Computed values

With HSE06+D3(BJ), we obtain for Bi2BaO4 [C2/m] ((100) biaxial strain, ε = -1.2%) a minimum optical phonon frequency ω_min at the Γ point (imaginary modes negative) of 42.47 cm-1.

Calculations on Al4NP2Sb [P-4m2] ((110) biaxial strain, ε = +1.6%) with SOGGA yield a minimum optical phonon frequency ω_min at the Γ point (imaginary modes negative) of 53.22 cm-1.

With PET-OMAD-S (machine-learned potential), we obtain for BeZnSi2As4 [I-42m] a minimum optical phonon frequency ω_min at the Γ point (imaginary modes negative) of 92.13 cm-1, a lattice thermal conductivity (κxx + κyy + κzz)/3 at 300 K of 34.52 W m⁻¹ K⁻¹, a lattice thermal conductivity κ⊥ (normal to c) at 300 K of 36.30 W m⁻¹ K⁻¹, a lattice thermal conductivity κL along c at 300 K of 30.97 W m⁻¹ K⁻¹ and a direction-averaged lattice contribution to the thermal conductivity at 300 K with every element isotopically pure of 36.12 W m⁻¹ K⁻¹.

Calculations on YScCd [I4mm] with SevenNet-l3i5 (machine-learned potential) yield a minimum optical phonon frequency ω_min at the Γ point (imaginary modes negative) of 74.13 cm-1.

With r2SCAN, we obtain for Ba2Ag5LaSe5S [Cm] a minimum optical phonon frequency ω_min at the Γ point (imaginary modes negative) of 32.18 cm-1, a direction-averaged optical dielectric constant of 6.970 and a n_avg (long-wavelength limit, mean over directions) of 2.640.

Calculations on AgNi3N [Pm-3m] ((001) biaxial strain, ε = -1.5%) with PET-OMat-S (machine-learned potential) yield a minimum optical phonon frequency ω_min at the Γ point (imaginary modes negative) of 128.1 cm-1.

Calculations on Sc4As3Se [Cmmm] with HSE06 yield a minimum optical phonon frequency ω_min at the Γ point (imaginary modes negative) of 105.7 cm-1.

With HSE06, we obtain for AlCoGe [P4/nmm] ((110) biaxial strain, ε∥ = +2%, ε⊥ = 0) a minimum optical phonon frequency ω_min at the Γ point (imaginary modes negative) of 137.2 cm-1.

Calculations on ordered In0.5Ga0.5N [P3m1] (-1% uniaxial deformation along [0001]) with GFN1-xTB (tight binding) yield a minimum optical phonon frequency ω_min at the Γ point (imaginary modes negative) of 77.84 cm-1.

With PET-MAD-S 1.6 (machine-learned potential), we obtain for B3PAsSb [P3m1] (at 2 GPa) a minimum optical phonon frequency ω_min at the Γ point (imaginary modes negative) of 100.8 cm-1, a lattice thermal conductivity (κxx + κyy + κzz)/3 at 300 K of 201.9 W m⁻¹ K⁻¹, a lattice thermal conductivity κ⊥ (normal to c) at 300 K of 249.8 W m⁻¹ K⁻¹, a lattice thermal conductivity κL along c at 300 K of 106.1 W m⁻¹ K⁻¹ and a direction-averaged lattice contribution to the thermal conductivity at 300 K with every element isotopically pure of 234.5 W m⁻¹ K⁻¹.

Calculations on ZnCuZr2 [P4/mmm] (at the lattice parameters of Zr2AuZn) with r2SCAN yield a minimum optical phonon frequency ω_min at the Γ point (imaginary modes negative) of 88.54 cm-1.

With GFN1-xTB (tight binding), we obtain for ordered InSb0.25P0.75 [Cm] a minimum optical phonon frequency ω_min at the Γ point (imaginary modes negative) of -27.54 cm-1.

Calculations on RhKCs2Cl6 [Fm-3m] with r2SCAN yield a minimum optical phonon frequency ω_min at the Γ point (imaginary modes negative) of 34.21 cm-1, a direction-averaged optical dielectric constant of 2.962, a n_avg (long-wavelength limit, mean over directions) of 1.721 and a birefringence n∥ − n⊥ relative to the optic axis of 0.000.

Calculations on ordered In0.5Ga0.5P0.5Sb0.5 [Pmm2] (+1.5% uniaxial deformation along [100]) with HSE06 yield a minimum optical phonon frequency ω_min at the Γ point (imaginary modes negative) of 36.97 cm-1.

With PBEsol, we obtain for Ga6PAs4Sb [P3m1] a minimum optical phonon frequency ω_min at the Γ point (imaginary modes negative) of 33.60 cm-1, a lattice thermal conductivity (κxx + κyy + κzz)/3 at 300 K of 18.91 W m⁻¹ K⁻¹, a lattice thermal conductivity κ⊥ (normal to c) at 300 K of 22.16 W m⁻¹ K⁻¹ and a direction-averaged lattice contribution to the thermal conductivity at 300 K with every element isotopically pure of 19.26 W m⁻¹ K⁻¹.

With PBEsol, we obtain for ordered Ga0.4Al0.6N [R3m] a minimum optical phonon frequency ω_min at the Γ point (imaginary modes negative) of 93.32 cm-1, a direction-averaged optical dielectric constant of 5.062, a lattice thermal conductivity (κxx + κyy + κzz)/3 at 300 K of 122.6 W m⁻¹ K⁻¹, a lattice thermal conductivity κ⊥ (normal to c) at 300 K of 147.5 W m⁻¹ K⁻¹, a direction-averaged lattice contribution to the thermal conductivity at 300 K with every element isotopically pure of 130.6 W m⁻¹ K⁻¹ and a n_avg (long-wavelength limit, mean over directions) of 2.250.

With PBEsol, we obtain for Sn2Si7C [R3m] ((0001) biaxial strain, ε = +1.5%) a minimum optical phonon frequency ω_min at the Γ point (imaginary modes negative) of 48.09 cm-1.

Calculations on HfNb2CN2 [I4mm] with MACE-MPA-0 (machine-learned potential) yield a minimum optical phonon frequency ω_min at the Γ point (imaginary modes negative) of 89.43 cm-1.

Calculations on CaAuZn2Pb [I4mm] with PBEsol yield a minimum optical phonon frequency ω_min at the Γ point (imaginary modes negative) of 44.02 cm-1.

Calculations on GaAuSr4 [P4/mmm] with MACE-MPA-0 (machine-learned potential) yield a minimum optical phonon frequency ω_min at the Γ point (imaginary modes negative) of 28.41 cm-1.

With rVV10, we obtain for SnGe3O4 [P1] (+2.25% biaxial strain in the (001) plane) a minimum optical phonon frequency ω_min at the Γ point (imaginary modes negative) of 82.65 cm-1.

With r2SCAN+D4, we obtain for cadmium gallium oxide [P-42m] ((001) biaxial strain, ε = -1.2%) a minimum optical phonon frequency ω_min at the Γ point (imaginary modes negative) of 83.38 cm-1, a direction-averaged optical dielectric constant of 3.572, a n_avg (long-wavelength limit, mean over directions) of 1.890 and a birefringence n∥ − n⊥ relative to the optic axis of 0.001.

With HSE06, we obtain for ordered Mg0.25Zn0.75Se [R3m] (at the lattice parameters of CdZn3Se4) a minimum optical phonon frequency ω_min at the Γ point (imaginary modes negative) of 41.71 cm-1.

Calculations on PdY2Te [R-3m] with PBEsol yield a minimum optical phonon frequency ω_min at the Γ point (imaginary modes negative) of 101.7 cm-1, a 300 K lattice-scattering resistivity in the basal plane of 63.74 uOhm cm, a ρc (phonon-limited, 300 K) of 60.41 uOhm cm, a dimensionless electron–phonon coupling λel-ph of 0.517 and an electron mean free path at 300 K of 4.199 nm.

With optB88-vdW, we obtain for PtIrGe4 [P4/mmm] a minimum optical phonon frequency ω_min at the Γ point (imaginary modes negative) of 78.46 cm-1.

Calculations on ordered MgSi0.5Ge0.5P2 [I-4] with PBEsol yield a minimum optical phonon frequency ω_min at the Γ point (imaginary modes negative) of 107.2 cm-1.

With PBEsol, we obtain for ZnCaLi2Rb2Se4 [C222] (+3.38% [010]/[001] shear strain) a minimum optical phonon frequency ω_min at the Γ point (imaginary modes negative) of 44.29 cm-1, a direction-averaged optical dielectric constant of 4.534 and a n_avg (long-wavelength limit, mean over directions) of 2.129.

Calculations on Ga3AlP3As [R3m] with r2SCAN yield a minimum optical phonon frequency ω_min at the Γ point (imaginary modes negative) of 67.02 cm-1, a lattice thermal conductivity (κxx + κyy + κzz)/3 at 300 K of 53.48 W m⁻¹ K⁻¹, a lattice thermal conductivity κ⊥ (normal to c) at 300 K of 57.30 W m⁻¹ K⁻¹, a lattice thermal conductivity κL along c at 300 K of 45.83 W m⁻¹ K⁻¹ and a direction-averaged lattice contribution to the thermal conductivity at 300 K with every element isotopically pure of 55.80 W m⁻¹ K⁻¹.

Calculations on ottemannite ditin trisulfide [Pnma] ((001) biaxial strain, ε = -1.5%) with rVV10 yield a minimum optical phonon frequency ω_min at the Γ point (imaginary modes negative) of 32.45 cm-1.

Calculations on chalcopyrite zinc tin nitride with AM05 yield a minimum optical phonon frequency ω_min at the Γ point (imaginary modes negative) of 141.0 cm-1.

Calculations on Hg2Cu3S3Te2 [R3m] with MACE-MPA-0 (machine-learned potential) yield a minimum optical phonon frequency ω_min at the Γ point (imaginary modes negative) of 18.88 cm-1.

With PBEsol, we obtain for InLaLi2Te4 [P2/m] a minimum optical phonon frequency ω_min at the Γ point (imaginary modes negative) of 26.70 cm-1.